First-principles data

Crystal, Symmetry, Case, Functional, Remark, Result
TaCuNi, No. 194, -, PET-OMat-S (machine-learned potential), -, formation energy -0.06 eV/atom
ScNb2Al, No. 123, -, DFT (r2SCAN), -, volume 18.4 Å³/atom
LuBiO3, No. 148, at a pressure of 8 GPa, DFT (r2SCAN), -, lowest optical phonon at the zone centre (negative if imaginary) 117.4 cm⁻¹; mean electronic relative permittivity 5.318; long-wavelength refractive index (mean over directions) 2.306; birefringence (extraordinary less ordinary index) -0.017
KCdF2Br, No. 123, -, SCAN+rVV10, -, formation energy -2.23 eV/atom
MgCdZnO3, P3m1, +0.75% uniaxial strain along [1-100], hybrid DFT (HSE06), -, calculated band gap 1.99 eV
SrAgBi, No. 186, -, hybrid DFT (HSE06), -, calculated band gap 0.00 eV
Ag2HgSnS2Se2, No. 42, -, DFT (LDA), -, shear modulus (Hill average) 15.44 GPa; Young's modulus (Hill average) 42.82 GPa; Poisson's ratio (Hill average) 0.386; longitudinal speed of sound in a polycrystal 3.630 km/s; transverse speed of sound in a polycrystal 1.563 km/s; elastic Debye temperature 180.2 K
Hg2GeSiAs4, No. 82, -, MACE-MPA-0 (machine-learned potential), without LO-TO splitting, highest zone-center phonon frequency 316 cm-1